DFT results

Compound, Symmetry, System, Theory, Remark, Result
NaCl-type AlAs, -, -, PBE, -, D(E) averaged from about 0.4 eV below to about 0.4 eV above EF 0.361 states/eV per atom
Fe3Pt4Ni5, "P2/m, No. 10", "neutral antisite iron on the nickel sublattice (next to 4 Fe, 6 Ni and 2 Pt), 24-atom simulation cell", BLYP, -, D(E) averaged from about 0.4 eV below to about 0.4 eV above EF 0.848 states/eV per atom; near-EF spin polarization -49.19 %; net magnetic moment of the simulation cell (spin only) 29.87 Bohr magnetons; largest atomic spin magnetic moment 3.080 Bohr magnetons
PbSi5, P3m1, "Ga substituting for Pb, 1 in 4", r2SCAN, -, D(E) averaged from about 0.4 eV below to about 0.4 eV above EF 0.088 states/eV per atom
Pd4Te5Se3, "R3, No. 146", -, PBEsol, -, D(E) averaged from about 0.4 eV below to about 0.4 eV above EF 0.539 states/eV per atom; excess enthalpy over a mechanical mixture of Pa-3 PdTe2 and Pa-3 PdSe2 5.061 meV atom⁻¹
Ti4C3, "R-3m, No. 166", "phosphorus incorporated on the carbon sublattice (6-fold site), substitution level 1/12", PBE, -, D(E) averaged from about 0.4 eV below to about 0.4 eV above EF 0.652 states/eV per atom
Re2AlB2, "Cmmm, No. 65", -, LDA, -, D(E) averaged from about 0.4 eV below to about 0.4 eV above EF 0.308 states/eV per atom
quaternary Heusler MnCoNiSn, F-43m, "neutral Sn-on-Co antisite, 32-atom cell", revPBE, -, D(E) averaged from about 0.4 eV below to about 0.4 eV above EF 0.671 states/eV per atom; near-EF spin polarization -34.90 %; net magnetic moment of the simulation cell (spin only) 39.12 Bohr magnetons; largest atomic spin magnetic moment 3.621 Bohr magnetons
Hf2Ti2CN3, "R-3m, No. 166", -, rSCAN, -, D(E) averaged from about 0.4 eV below to about 0.4 eV above EF 0.282 states/eV per atom
LaB6, "Pm-3m, No. 221", -, r2SCAN, -, D(E) averaged from about 0.4 eV below to about 0.4 eV above EF 0.128 states/eV per atom
simple cubic Ge, Pm-3m, "neutral N interstitial, 32-atom cell", GFN1-xTB (tight binding), -, D(E) averaged from about 0.4 eV below to about 0.4 eV above EF 0.497 states/eV per atom
BaPbNb2O6, "P4/mmm, No. 123", "neutral niobium self-interstitial, 30-atom simulation cell", r2SCAN, -, D(E) averaged from about 0.4 eV below to about 0.4 eV above EF 0.289 states/eV per atom
Sr3ZrNb2O9, "P-3m1, No. 164", -, r2SCAN, -, D(E) averaged from about 0.4 eV below to about 0.4 eV above EF 0.228 states/eV per atom
Zr2Ti3N5, "R-3m, No. 166", -, PW91, -, D(E) averaged from about 0.4 eV below to about 0.4 eV above EF 0.386 states/eV per atom
delta′-Ti2N, -, -, r2SCAN, -, D(E) averaged from about 0.4 eV below to about 0.4 eV above EF 0.446 states/eV per atom
TaNbMo4P6, "Cm, No. 8", "antimony incorporated on the phosphorus sublattice (site 2 of 3), substitution level 1/12", PBEsol, -, D(E) averaged from about 0.4 eV below to about 0.4 eV above EF 0.432 states/eV per atom
delafossite PtCoO2, -, -, WC, -, D(E) averaged from about 0.4 eV below to about 0.4 eV above EF 0.270 states/eV per atom
LaCu2Sn2, "P4/nmm, No. 129", -, r2SCAN, -, D(E) averaged from about 0.4 eV below to about 0.4 eV above EF 0.345 states/eV per atom
Ge3C, "P3m1, No. 156", "neutral vacant carbon site, 36-atom simulation cell", LDA, -, D(E) averaged from about 0.4 eV below to about 0.4 eV above EF 0.187 states/eV per atom
Rh2SbSe8, "P-1, No. 2", -, PBEsol, -, D(E) averaged from about 0.4 eV below to about 0.4 eV above EF 0.400 states/eV per atom
MnCo4Ni3, P-4m2, -, PBEsol, -, D(E) averaged from about 0.4 eV below to about 0.4 eV above EF 1.121 states/eV per atom; near-EF spin polarization -29.77 %; largest atomic spin magnetic moment 3.024 Bohr magnetons
Zr3NbTi4Si8, "Pmm2, No. 25", -, r2SCAN, -, D(E) averaged from about 0.4 eV below to about 0.4 eV above EF 0.518 states/eV per atom
Mg2PdAg, "P4/mmm, No. 123", "lithium incorporated on the silver sublattice, substitution level 1/8", PBEsol, -, D(E) averaged from about 0.4 eV below to about 0.4 eV above EF 0.357 states/eV per atom
TiMo2Si6, "C222, No. 21", "neutral interstitial boron atom, 36-atom simulation cell", PBE, -, D(E) averaged from about 0.4 eV below to about 0.4 eV above EF 0.330 states/eV per atom
HfTiN2, "P4/mmm, No. 123", "neutral vacant titanium site, 32-atom simulation cell", r2SCAN, -, D(E) averaged from about 0.4 eV below to about 0.4 eV above EF 0.368 states/eV per atom
antiperovskite MgCNi3, -, -, PBE, doubtful, D(E) averaged from about 0.4 eV below to about 0.4 eV above EF 0.688 states/eV per atom
FeNiB2, "C2/m, No. 12", "neutral interstitial nitrogen atom, 24-atom simulation cell", PBEsol, -, D(E) averaged from about 0.4 eV below to about 0.4 eV above EF 0.503 states/eV per atom; near-EF spin polarization -7.61 %; net magnetic moment of the simulation cell (spin only) 1.859 Bohr magnetons; largest atomic spin magnetic moment 0.796 Bohr magnetons
Pt10In2AsP, "Pmmm, No. 47", "neutral antisite phosphorus on the indium sublattice, 28-atom simulation cell", LDA, -, D(E) averaged from about 0.4 eV below to about 0.4 eV above EF 0.317 states/eV per atom
NbSe2, -, "neutral antisite selenium on the niobium sublattice in a sheet, 36-atom simulation cell", GFN1-xTB (tight binding), -, D(E) averaged from about 0.4 eV below to about 0.4 eV above EF 0.956 states/eV per atom
TaAs, P-6m2, "neutral As vacancy, 36-atom cell", rev-vdW-DF2, -, D(E) averaged from about 0.4 eV below to about 0.4 eV above EF 0.268 states/eV per atom
BaCaNb2O6, Amm2, "neutral O vacancy (6-fold site), 30-atom cell", PBE, -, D(E) averaged from about 0.4 eV below to about 0.4 eV above EF 0.291 states/eV per atom
WMoC2, "P-3m1, No. 164", "boron incorporated on the carbon sublattice, substitution level 1/18", LDA, -, D(E) averaged from about 0.4 eV below to about 0.4 eV above EF 0.339 states/eV per atom
Al3InPAs2Sb, Amm2, "neutral In-on-Al antisite (next to 2 As, 2 P and 2 Sb), 32-atom cell", LDA, -, D(E) averaged from about 0.4 eV below to about 0.4 eV above EF 0.382 states/eV per atom